Simulation summary

At the HSE06 ΔSCF on r²SCAN+rVV10 geometries level, an F atom (bonded to 2 Hf of the surface) of reacted MoF6 (split into F4Mo (on Hf and O) and 2 × F (on Hf)) on clean monoclinic HfO2(001) slab (coverage 0.95 per nm²) (remark: its lab check passed, but had no case like this; the surface is metastable, as it has a lower form; other products may be lower) shows a core-level F 1s binding energy (from the vacuum level of the adsorbate-free surface, calibrated to one measured line) of 690.17 eV.

At the PBEsol ΔSCF on r²SCAN+rVV10 geometries level, an F atom (in C2H6FSi; bonded to Si, and to Mo of the surface) of reacted SiMe3F (split into C2H6FSi (on Mo) and CH3 (on Mo)) on bare Mo(110) surface (coverage 0.89 per nm²) (remark: its lab check passed, but had no case like this; other products may be lower) shows a core-level F 1s binding energy (from the Fermi level, calibrated to one measured line) of 685.52 eV.

At the HSE06 ΔSCF on r²SCAN+rVV10 geometries level, a surface F atom (bonded to Si of the adsorbate; 1.3 Å above the adsorbate-free surface's top heavy atom) beside reacted SiH2I2 (split into FH2ISi (with F from the slab, with no bond to the surface) and I (on Ti)) on fluorinated anatase TiO2(101), with 5.2 terminal F and 5.2 bridging F per nm² (coverage 0.86 per nm²) (remark: its lab check passed, but had no case like this; other products may be lower) shows a core-level F 1s binding energy (from the vacuum level of the adsorbate-free surface, calibrated to one measured line) of 692.16 eV.

According to HSE06 ΔSCF on r²SCAN+rVV10 geometries, an F atom (in F6Mo; bonded to Mo, and to Zn of the surface; one of 3 alike) of reacted MoF6 (turned into F6MoO (with O from the slab, on Zn)) on hydroxylated wurtzite ZnO(10-10), with 3.0 terminal OH, 3.0 bridging OH and 3.0 H2O per nm² (coverage 0.75 per nm²) (remark: its lab check passed, but had no case like this; other products may be lower) has a core-level F 1s binding energy (from the vacuum level of the adsorbate-free surface, calibrated to one measured line) of 689.01 eV.

At the HSE06 ΔSCF on r²SCAN+rVV10 geometries level, a surface F atom (bonded to Al, and to Zn of the adsorbate; 0.1 Å below the adsorbate-free surface's top heavy atom; one of 3 alike) beside reacted ZnEt2 (split into C2H5Zn (on F) and C2H5 (on Al)) on F-covered AlN(0001) (3 F per 4 topmost Al) (coverage 1.00 per nm²) (remark: its lab check passed, but had no case like this; the slab has an unscreened polarization field; the slab's own field lowers the top's lines by roughly 0.55 eV against the substrate's; other products may be lower) shows a core-level F 1s binding energy (from the vacuum level of the adsorbate-free surface, calibrated to one measured line) of 691.37 eV.

According to HSE06 ΔSCF on r²SCAN+rVV10 geometries, an F atom (bonded to Si; one of 2 alike) of intact adsorbed SiF4 on pristine GaN (10-10) facet (coverage 1.01 per nm²) (remark: its lab check passed, but had no case like this; partly dissociated, with a bond stretched by over 18%) has a core-level F 1s binding energy (from the vacuum level of the adsorbate-free surface, calibrated to one measured line) of 691.42 eV.

According to RPBE ΔSCF on r²SCAN+rVV10 geometries, an F atom (bonded to Ta, and to Si of the surface; one of 2 alike) of intact adsorbed TaF5 on clean CoSi2(111) with the surface stacking sequence Si/Co/Si (coverage 0.91 per nm²) (remark: its lab check passed, but had no case like this; partly dissociated, with a bond stretched by over 18%) has a core-level F 1s binding energy (from the Fermi level, calibrated to one measured line) of 685.39 eV.

According to PBEsol ΔSCF on HSE06 geometries, an added F atom (bonded to 1 C at 1.43 Å; 0.5 Å into the amorphous SiO2 from the interface at the C face (000-1) of 4H-SiC) at a C dangling bond (backed by three Si) with added F (charge 0; 0.2 Å into the 4H-SiC from the interface at the C face (000-1) of 4H-SiC) in a stack of N-incorporated SiO2 on the polar surfaces of 4H-SiC (remark: atoms' shifts narrowly missed their lab check; one small model of the interface) has a core-level F 1s binding energy (from the valence band maximum of 4H-SiC, calibrated to one measured line) of 685.00 eV.